With PBEsol, we obtain for Sr2HfZrO6 (space group Cm) a bulk modulus of 118 GPa. With r²SCAN, we obtain for orthorhombic ordered CaS0.2Se0.8 (space group Immm, no. 71) a bulk modulus of 54 GPa. Calculations on tetragonal GeIn2MgN4 (space group I-42m, no. 121) with PBEsol yield a bulk modulus of 143 GPa. Calculations on monoclinic GaHfInN4Zn (space group Pm, no. 6) with PBEsol yield a bulk modulus of 151 GPa.